DFT results

amorphous mixed oxide of indium, gallium and zinc in the atomic proportions 4:1:1, O atom (neighbours Ga at 1.89 Å (which has 4 O), Ga at 1.89 Å (4 O), In at 2.27 Å (5 O), In at 2.28 Å (6 O); 2.49 Å from the defect) at an O vacancy (charge +2; the missing O was bonded to 3 In and 1 Ga; nearest metals Ga at 2.3 Å, In at 2.6 Å, In at 2.6 Å, In at 2.6 Å and Zn at 2.7 Å), broadening of 1 eV, energy axis shifted so the ZnO peak matches experiment by r2SCAN with half a core hole (remark: such values missed their lab check; a learned potential made the glass) -> oxygen K-edge photoabsorption onset (defined by σ reaching 0.25 Mb) 532.45 eV, centre of gravity of the oxygen K-edge X-ray absorption spectrum over 528–548 eV 539.01 eV, position of the 1st of 2 absorption peaks at the O K edge 535.1 eV, O K-edge NEXAFS peak energy (2nd peak out of 2) 538.7 eV
amorphous In-Ga oxide (In:Ga = 3:1), O atom (neighbours In at 2.05 Å (which has 5 O), In at 2.08 Å (5 O), In at 2.12 Å (6 O)), defect-free, quenched sample 5, 1 eV broadening, energy scale calibrated to ZnO's measured peak by r2SCAN with half a core hole (remark: such values missed their lab check; a learned potential made the glass) -> oxygen K-edge photoabsorption onset (defined by σ reaching 0.25 Mb) 531.47 eV, centre of gravity of the oxygen K-edge X-ray absorption spectrum over 528–548 eV 538.48 eV, position of the 1st of 4 absorption peaks at the O K edge 533.6 eV, O K-edge NEXAFS peak energy (2nd peak out of 4) 536.3 eV, O K-edge XANES peak position (peak 3 of 4) 540.5 eV, E<sub>peak</sub> (O K-edge XAS, peak 4 of 4) 546.0 eV
amorphous InGaZnO4 (cooled at 270 K/ps), O atom (neighbours Zn at 1.96 Å (which has 4 O), In at 2.10 Å (6 O), Zn at 2.14 Å (4 O), In at 2.20 Å (6 O)), defect-free, quenched sample 6, 1 eV broadening, energy scale calibrated to ZnO's measured peak by r2SCAN with a full core hole (remark: such values missed their lab check; a learned potential made the glass) -> oxygen K-edge photoabsorption onset (defined by σ reaching 0.25 Mb) 531.92 eV, centre of gravity of the oxygen K-edge X-ray absorption spectrum over 528–548 eV 538.24 eV, position of the 1st of 2 absorption peaks at the O K edge 534.1 eV, O K-edge NEXAFS peak energy (2nd peak out of 2) 537.7 eV
amorphous mixed oxide of indium, gallium and zinc in the atomic proportions 1:1:2, mean spectrum of 64 random O atoms, defect-free, 1 eV broadening, energy axis calibrated against the measured ZnO peak by r2SCAN with a full core hole (remark: such values missed their lab check; a learned potential made the glass) -> oxygen K-edge photoabsorption onset (defined by σ reaching 0.25 Mb) 531.99 eV, centre of gravity of the oxygen K-edge X-ray absorption spectrum over 528–548 eV 538.56 eV, energy of the sole O K-edge XANES peak 534.5 eV
amorphous In-Ga-Zn oxide (In:Ga:Zn = 1:2:1), O atom (neighbours Ga at 1.85 Å (which has 5 O), Zn at 1.93 Å (5 O), In at 2.06 Å (6 O)), defect-free, quenched sample 8, 1 eV broadening, energy scale calibrated to ZnO's measured peak by r2SCAN with a full core hole (remark: such values missed their lab check; a learned potential made the glass) -> oxygen K-edge photoabsorption onset (defined by σ reaching 0.25 Mb) 532.27 eV, centre of gravity of the oxygen K-edge X-ray absorption spectrum over 528–548 eV 538.49 eV, position of the 1st of 2 absorption peaks at the O K edge 534.3 eV, O K-edge NEXAFS peak energy (2nd peak out of 2) 545.8 eV
amorphous mixed oxide of indium, gallium and zinc in the atomic proportions 2:1:1, O atom (neighbours Ga at 1.85 Å (which has 4 O), Zn at 1.99 Å (4 O), In at 2.07 Å (4 O); 2.1 Å from the defect) at an O vacancy (charge +2; the missing O was bonded to 2 In and 1 Zn; nearest metals In at 2.5 Å, In at 2.5 Å, Zn at 2.6 Å, Ga at 2.7 Å and Ga at 3.4 Å), broadening of 1 eV, energy axis shifted so the ZnO peak matches experiment by r2SCAN with half a core hole (remark: such values missed their lab check; a learned potential made the glass) -> oxygen K-edge photoabsorption onset (defined by σ reaching 0.25 Mb) 531.74 eV, centre of gravity of the oxygen K-edge X-ray absorption spectrum over 528–548 eV 538.81 eV, position of the 1st of 3 absorption peaks at the O K edge 534.2 eV, O K-edge NEXAFS peak energy (2nd peak out of 3) 542.3 eV, O K-edge XANES peak position (peak 3 of 3) 545.4 eV
a-Ga-Zn-O (cation ratio Ga:Zn = 1:5), O atom (neighbours Ga at 1.79 Å (which has 4 O), Zn at 1.92 Å (4 O), Zn at 1.93 Å (4 O)), non-defective cell, melt-quench realization 2, spectrum broadened by 1 eV, photon energies calibrated using the experimental ZnO peak by r2SCAN with half a core hole (remark: such values missed their lab check; a learned potential made the glass) -> oxygen K-edge photoabsorption onset (defined by σ reaching 0.25 Mb) 532.09 eV, centre of gravity of the oxygen K-edge X-ray absorption spectrum over 528–548 eV 539.00 eV, position of the 1st of 2 absorption peaks at the O K edge 536.7 eV, O K-edge NEXAFS peak energy (2nd peak out of 2) 543.5 eV
a-In-Zn-O (cation ratio In:Zn = 1:1), O atom (neighbours In at 2.01 Å (which has 4 O), In at 2.07 Å (6 O), In at 2.10 Å (6 O)), non-defective cell, melt-quench realization 7, spectrum broadened by 1 eV, photon energies calibrated using the experimental ZnO peak by LAK with a full core hole on r2SCAN geometries (remark: such values missed their lab check; a learned potential made the glass) -> oxygen K-edge photoabsorption onset (defined by σ reaching 0.25 Mb) 531.31 eV, centre of gravity of the oxygen K-edge X-ray absorption spectrum over 528–548 eV 538.21 eV, position of the 1st of 4 absorption peaks at the O K edge 533.8 eV, O K-edge NEXAFS peak energy (2nd peak out of 4) 537.0 eV, O K-edge XANES peak position (peak 3 of 4) 538.9 eV, E<sub>peak</sub> (O K-edge XAS, peak 4 of 4) 544.3 eV
amorphous In-Ga-Zn oxide (In:Ga:Zn = 1:3:2), O atom (neighbours Ga at 1.80 Å (which has 4 O), Zn at 1.94 Å (4 O), Zn at 1.98 Å (4 O)), defect-free, quenched sample 8, 1 eV broadening, energy scale calibrated to ZnO's measured peak by r2SCAN with a full core hole (remark: such values missed their lab check; a learned potential made the glass) -> oxygen K-edge photoabsorption onset (defined by σ reaching 0.25 Mb) 532.14 eV, centre of gravity of the oxygen K-edge X-ray absorption spectrum over 528–548 eV 538.46 eV, position of the 1st of 2 absorption peaks at the O K edge 535.4 eV, O K-edge NEXAFS peak energy (2nd peak out of 2) 543.4 eV
a-In-Ga-O (cation ratio In:Ga = 1:2), O atom (neighbours Ga at 1.88 Å (which has 5 O), In at 2.16 Å (5 O), In at 2.20 Å (5 O), Ga at 2.20 Å (5 O); 1.39 Å from the defect) at an O vacancy (charge 0; the missing O was bonded to 2 In and 2 Ga; nearest metals In at 1.8 Å, Ga at 2.1 Å, Ga at 2.1 Å, In at 2.6 Å and Ga at 3.3 Å), broadening of 1 eV, energy axis shifted so the ZnO peak matches experiment by r2SCAN with a full core hole (remark: such values missed their lab check; a learned potential made the glass) -> oxygen K-edge photoabsorption onset (defined by σ reaching 0.25 Mb) 532.09 eV, centre of gravity of the oxygen K-edge X-ray absorption spectrum over 528–548 eV 538.44 eV, position of the 1st of 4 absorption peaks at the O K edge 533.5 eV, O K-edge NEXAFS peak energy (2nd peak out of 4) 534.9 eV, O K-edge XANES peak position (peak 3 of 4) 540.0 eV, E<sub>peak</sub> (O K-edge XAS, peak 4 of 4) 542.4 eV
a-In-Ga-O (cation ratio In:Ga = 1:5), O atom (neighbours Ga at 1.85 Å (which has 4 O), Ga at 1.86 Å (4 O), In at 2.18 Å (6 O)), non-defective cell, melt-quench realization 6, spectrum broadened by 1 eV, photon energies calibrated using the experimental ZnO peak by r2SCAN with a full core hole (remark: such values missed their lab check; a learned potential made the glass) -> oxygen K-edge photoabsorption onset (defined by σ reaching 0.25 Mb) 532.30 eV, centre of gravity of the oxygen K-edge X-ray absorption spectrum over 528–548 eV 538.49 eV, position of the 1st of 3 absorption peaks at the O K edge 534.2 eV, O K-edge NEXAFS peak energy (2nd peak out of 3) 536.6 eV, O K-edge XANES peak position (peak 3 of 3) 544.7 eV
a-Ga-Zn-O (cation ratio Ga:Zn = 1:2), O atom (neighbours Ga at 1.88 Å (which has 4 O), Zn at 1.98 Å (4 O), Zn at 2.00 Å (4 O), Zn at 2.04 Å (4 O)), non-defective cell, melt-quench realization 6, spectrum broadened by 1 eV, photon energies calibrated using the experimental ZnO peak by LAK with a full core hole on r2SCAN geometries (remark: such values missed their lab check; a learned potential made the glass) -> oxygen K-edge photoabsorption onset (defined by σ reaching 0.25 Mb) 532.94 eV, centre of gravity of the oxygen K-edge X-ray absorption spectrum over 528–548 eV 538.44 eV, position of the 1st of 3 absorption peaks at the O K edge 534.8 eV, O K-edge NEXAFS peak energy (2nd peak out of 3) 536.8 eV, O K-edge XANES peak position (peak 3 of 3) 546.8 eV
a-In-Zn-O (cation ratio In:Zn = 2:1), O atom (neighbours Zn at 1.88 Å (which has 3 O), In at 2.04 Å (6 O), In at 2.13 Å (5 O)), non-defective cell, melt-quench realization 6, spectrum broadened by 1 eV, photon energies calibrated using the experimental ZnO peak by LAK with a full core hole on r2SCAN geometries (remark: such values missed their lab check; a learned potential made the glass) -> oxygen K-edge photoabsorption onset (defined by σ reaching 0.25 Mb) 531.18 eV, centre of gravity of the oxygen K-edge X-ray absorption spectrum over 528–548 eV 538.37 eV, position of the 1st of 3 absorption peaks at the O K edge 532.8 eV, O K-edge NEXAFS peak energy (2nd peak out of 3) 536.4 eV, O K-edge XANES peak position (peak 3 of 3) 540.4 eV
amorphous mixed oxide of indium, gallium and zinc in the atomic proportions 1:3:6, O atom (neighbours Zn at 1.84 Å (which has 4 O), Zn at 1.87 Å (5 O), Zn at 1.93 Å (5 O)), non-defective cell, melt-quench realization 8, spectrum broadened by 1 eV, photon energies calibrated using the experimental ZnO peak by r2SCAN with a full core hole (remark: such values missed their lab check; a learned potential made the glass) -> oxygen K-edge photoabsorption onset (defined by σ reaching 0.25 Mb) 531.79 eV, centre of gravity of the oxygen K-edge X-ray absorption spectrum over 528–548 eV 538.76 eV, position of the 1st of 3 absorption peaks at the O K edge 534.8 eV, O K-edge NEXAFS peak energy (2nd peak out of 3) 541.4 eV, O K-edge XANES peak position (peak 3 of 3) 543.7 eV
a-Ga-Zn-O (cation ratio Ga:Zn = 1:1), O atom (of a hydroxyl; neighbours Ga at 1.88 Å (which has 4 O), Ga at 1.90 Å (4 O); H at 1.003 Å; 1.0 Å from the defect) at interstitial H (charge +1; as a hydroxyl; nearest metals Ga at 2.4 Å, Ga at 2.5 Å, Zn at 2.8 Å, Zn at 2.8 Å and Ga at 3.0 Å), broadening of 1 eV, energy axis shifted so the ZnO peak matches experiment by r2SCAN with a full core hole (remark: such values missed their lab check; a learned potential made the glass) -> oxygen K-edge photoabsorption onset (defined by σ reaching 0.25 Mb) 534.39 eV, centre of gravity of the oxygen K-edge X-ray absorption spectrum over 528–548 eV 539.77 eV, energy of the sole O K-edge XANES peak 538.2 eV
amorphous In2O3, O atom (neighbours In at 2.10 Å (which has 5 O), In at 2.20 Å (5 O), In at 2.22 Å (6 O), In at 2.23 Å (6 O)), defect-free, quenched sample 7, 1 eV broadening, energy scale calibrated to ZnO's measured peak by r2SCAN with half a core hole (remark: such values missed their lab check; a learned potential made the glass) -> oxygen K-edge photoabsorption onset (defined by σ reaching 0.25 Mb) 531.25 eV, centre of gravity of the oxygen K-edge X-ray absorption spectrum over 528–548 eV 538.52 eV, position of the 1st of 3 absorption peaks at the O K edge 533.1 eV, O K-edge NEXAFS peak energy (2nd peak out of 3) 537.1 eV, O K-edge XANES peak position (peak 3 of 3) 540.5 eV